Simulation summary

Calculations on monoclinic MnO5Se [C2/c] with r2SCAN+U yield a hull distance of 108 meV per atom and a crystal density of 4.23 g cm⁻³.

Calculations on the inner-shell 3d5/2 electrons of Ru atoms in orthorhombic Al6Ru [Cmcm] with HSE06 yield a binding energy with respect to E_F of 278.40 eV.

With HSE06 + SOC, we obtain for electrons in LaTiAsO2 [Cmcm] a Seebeck coefficient α for a doping density of 1e+18/cm³ at 600 K of -30 uV/K, a Seebeck coefficient α for a doping density of 1e+19/cm³ at 600 K of -100 uV/K, a Seebeck coefficient α for a doping density of 1e+20/cm³ at 600 K of -126 uV/K and a Seebeck coefficient α for a doping density of 1e+21/cm³ at 600 K of -38 uV/K.

With r2SCAN + SOC, we obtain for rhombohedral Ba3Se8V2 [R-3m] (remark: The undoped crystal's own electrons and holes change the coefficient by 10 μV/K or more up to 10¹⁸ per cm³ at 900 K, and the second set's often at heavier doping and lower temperature too. Those values hang on the gap, and on giving electrons and holes the same relaxation time. r2SCAN usually makes a gap too narrow. HSE06 gives these bands a gap of 1.50 eV) a S_undoped(600 K) with DOS scattering of 812 uV/K and a S_undoped(900 K) with DOS scattering of 538 uV/K.

Calculations on holes in Rb2TiBr6 [Fm-3m] with r2SCAN + SOC yield a Seebeck coefficient α for a doping density of 1e+18/cm³ at 300 K of 627 uV/K, a Seebeck coefficient α for a doping density of 1e+19/cm³ at 300 K of 430 uV/K, a Seebeck coefficient α for a doping density of 1e+20/cm³ at 300 K of 245 uV/K and a Seebeck coefficient α for a doping density of 1e+21/cm³ at 300 K of 104 uV/K.

With HSE06 + SOC, we obtain for CB electrons in cubic CMg2 [Fm-3m] a Seebeck coefficient α for a doping density of 1e+18/cm³ at 300 K of -422 uV/K, a Seebeck coefficient α for a doping density of 1e+19/cm³ at 300 K of -230 uV/K and a Seebeck coefficient α for a doping density of 1e+20/cm³ at 300 K of -78 uV/K.

With r2SCAN + SOC, we obtain for tetragonal Ag2CdGeO4 [I-4] (remark: The undoped crystal's own electrons and holes change the coefficient by 10 μV/K or more up to 10²⁰ per cm³ at 300 K, up to 10²⁰ at 600 K and up to 10²¹ at 900 K, and the second set's often at heavier doping and lower temperature too. Those values, of which some even have their sign reversed, hang on the overlap, and on giving electrons and holes the same relaxation time. r2SCAN can close a real gap. HSE06 gives these bands a gap of 0.83 eV) an intrinsic carrier density at 300 K of 3.1e+19 cm^-3, an intrinsic carrier density at 600 K of 5.4e+19 cm^-3 and an intrinsic carrier density at 900 K of 8.8e+19 cm^-3.

With r2SCAN, we obtain for monoclinic Ba2O8P2Pd [C2/m] (remark: without LO-TO splitting) a highest Γ-point phonon frequency of 1128 cm⁻¹.

Calculations on monoclinic Ag2CdSeSiTe3 [Cm] with r2SCAN and r2SCAN+rVV10 yield an ε(0) of 11.4.

With HSE06 + SOC, we obtain for Cu2CdSnTe3S [Cm] a thermopower S (undoped, T = 300 K) of -441 uV/K, a thermopower S (undoped, T = 600 K) of -257 uV/K and a thermopower S (undoped, T = 900 K) of -172 uV/K.

With r2SCAN + SOC, we obtain for CB electrons in cubic Cu6S8SnW [F-43m] (remark: The undoped crystal's own electrons and holes change the coefficient by 10 μV/K or more up to 10¹⁸ per cm³ at 900 K, and the second set's often at heavier doping and lower temperature too. Those values hang on the gap, and on giving electrons and holes the same relaxation time. r2SCAN usually makes a gap too narrow. HSE06 gives these bands a gap of 1.60 eV) a peak thermoelectric power factor per relaxation time at 300 K for a thermopower magnitude of 100 μV/K or more of 1.8 ×10¹⁰ W/(m K² s) and a peak thermoelectric power factor per relaxation time at 600 K for a thermopower magnitude of 100 μV/K or more of 5.6 ×10¹⁰ W/(m K² s).

With r2SCAN+U and HSE06, we obtain for trigonal CoO6RuSr [P312] a highest LO frequency of the IR-active modes of 709 cm⁻¹.